DFT results

When a neutral Pd-on-Te antisite (5-fold site) in LaPd6Te2 in Cm (36-atom cell, from the pure elements) is calculated with SOGGA (remark: doubtful: it includes the strain energy of another functional's geometry), the E_f is 2.93 eV.
We ran HSE on a neutral Au-on-Mg antisite in Mg2Au3Ag4 in C2/m (36-atom cell, from the pure elements) (remark: doubtful: it includes the strain energy of another functional's geometry) and found that its E_f is 1.00 eV.